First-principles data

Calculations on orthorhombic lithium thallium cobalt fluoride (LiTl2CoF6) in Immm, No. 71 with r2SCAN+U yield a calculated bandgap of 0.99 eV.
Calculations on cubic strontium iron rhenium oxide (Sr4Fe3ReO12) in Im-3m, No. 229 with r2SCAN+U yield a minimum rhenium–oxygen bond distance d_min of 1.86 Å, a minimum iron–oxygen bond distance d_min of 1.97 Å and a minimum strontium–oxygen bond distance d_min of 2.79 Å.
Calculations on orthorhombic lithium silver tin fluoride (Li2AgSnF8) in Cmmm, No. 65 with hybrid DFT (HSE06) yield a largest magnitude of the magnetisation integrated over one Ag-centred atomic sphere of 0.59 Bohr magnetons and a largest magnitude of the magnetisation integrated over one F-centred atomic sphere of 0.12 Bohr magnetons.
Calculations on monoclinic C8H8N6NiS2 in P2_1/c, No. 14 with r2SCAN+rVV10 yield a minimum nitrogen–hydrogen bond distance d_min of 1.02 Å, a minimum carbon–hydrogen bond distance d_min of 1.08 Å, a minimum carbon–nitrogen bond distance d_min of 1.17 Å, a minimum carbon–sulfur bond distance d_min of 1.63 Å and a minimum nickel–nitrogen bond distance d_min of 2.01 Å.
Calculations on trigonal Mo3Te2S4 in P3m1, No. 156 with r2SCAN+rVV10 yield a reflectance at 450 nm of 46 %, a reflectance at 550 nm of 40 %, a reflectance at 633 nm of 40 % and a reflectance at 650 nm of 40 %.
Calculations on Sr2ZrTiO6 in Fm-3m with DFT (r2SCAN) yield a band-gap shift per unit pressure of 15.9 meV/GPa, a calculated volume deformation potential of the band gap aV of -2.83 eV, a calculated direct-gap volume deformation potential aV of -2.83 eV and a bulk modulus of 178 GPa.
With DFT (r2SCAN), we obtain for cubic yttrium cobalt germanide (Y3Co4Ge4) in I-43m, No. 217 an electronic density of states at the Fermi level N(EF) of 0.38 per eV per atom.
With DFT (r2SCAN), we obtain for tetragonal intermetallic TiNbRu2 in P4/mmm, No. 123 a maximum ρλ over the transport axes of 14.2 ×10⁻¹⁶ Ω m².